Simulation summary

ωB97M-V//r2SCAN+rVV10 gives TMA on Si(111) terminated by one Cl per top-layer Si atom (not dissociated, surface concentration 0.87E14 cm-2) (remark: not checked against measurements; at best metastable, as a reacted form is lower in r2SCAN+rVV10) an adsorption energy referenced to ½ (AlMe3)2 of 0.06 eV. RPBE on rescaled rev-vdW-DF2 geometries predicts that atomic S on the Ir(100) surface (1.7 S atoms/nm², most stable site) (remark: the same calculation in rev-vdW-DF2 missed its lab check on pure metals; the real surface reconstructs, unlike this one) has an energy change on adsorbing one sulfur atom from gaseous H₂S, leaving H₂ in the gas phase (negative if energy is released) of -2.29 eV. BEEF-vdW on rescaled rev-vdW-DF2 geometries predicts that atomic O on the Si-terminated IrSi(011) surface (axes b < a < c, 1.3 O atoms/nm², most stable site) (remark: the same calculation in rev-vdW-DF2 missed its lab check on pure metals) has an energy change on adsorbing one oxygen atom from gaseous H₂O, leaving H₂ in the gas phase (negative if energy is released) of 0.09 eV. RPBE-D3(0) on r2SCAN+rVV10 geometries gives one Ne atom on defective freestanding ML 1H-WS₂ (single S vacancy in the top plane) (remark: r2SCAN+rVV10 missed its lab check on the few such cases measured) an adsorption energy (in its physisorption well on the upper side, negative if bound) of -0.067 eV. ωB97M-V//r2SCAN+rVV10 gives AlMe2Cl adsorbed on hydroxylated monoclinic ZrO2(-111), with 2.3 terminal OH, 2.3 bridging OH and 2.3 H2O per nm² (not dissociated, surface concentration 0.75E14 cm-2) (remark: not checked against measurements; a bond of the surface opens) a ΔE_ads relative to ½ [Al(CH3)2Cl]2(g) of -1.60 eV. r2SCAN+rVV10 gives the reaction GaH(g) → GaH* (adsorption of a growth species) on bare AlN(101̄0) surface (A = 1.23 nm² per surface cell) (remark: not checked against measurements) an E_ads (negative for exothermic adsorption) of -2.53 eV. r2SCAN+rVV10 on rescaled rev-vdW-DF2 geometries gives the atomic S adsorbate on the Al(111) slab (sulfur in the energetically favored site, area density 2.0 nm⁻²) (remark: the same calculation in rev-vdW-DF2 missed its lab check on pure metals) an energy change on adsorbing one sulfur atom from gaseous H₂S, leaving H₂ in the gas phase (negative if energy is released) of -1.89 eV. r2SCAN+rVV10 predicts that AlMe2Cl adsorbed on β-Si3N4(10-10) with 4.5 NH2 and 4.5 NH per nm² (coverage 0.76 per nm², intact) (remark: not checked against measurements) has a ΔE_ads relative to ½ [Al(CH3)2Cl]2(g) of -1.25 eV. BEEF-vdW on rescaled rev-vdW-DF2 geometries gives the atomic H adsorbate on the Cu(100) slab (hydrogen in the energetically favored site, area density 1.7 nm⁻²) (remark: the same calculation in rev-vdW-DF2 missed its lab check on pure metals) an adsorption energy per H atom with respect to H₂ gas (negative when exothermic) of 0.13 eV. r2SCAN+rVV10 gives the reaction GaCH3(g) → GaCH3* (adsorption of a growth species) on bare AlAs(110) surface (A = 1.36 nm² per surface cell) (remark: not checked against measurements) an E_ads (negative for exothermic adsorption) of -1.95 eV. rev-vdW-DF2 on r2SCAN+rVV10 geometries gives free-standing monolayer h-BN with one H-functionalized pore (six-atom ring vacancy, one H at each of the 6 rim sites) and a single H₂ molecule on the sheet (remark: r2SCAN+rVV10 missed its lab check on the few such cases measured) a physisorption energy (negative if bound) of -0.054 eV. ωB97M-V//r2SCAN+rVV10 gives AlCl₃ on clean InP(110) (not dissociated, surface concentration 0.68E14 cm-2) (remark: the same calculation in r2SCAN+rVV10 missed its lab check) an E(adsorbate/surface) − E(surface) − ½E(Al₂Cl₆) of -1.74 eV.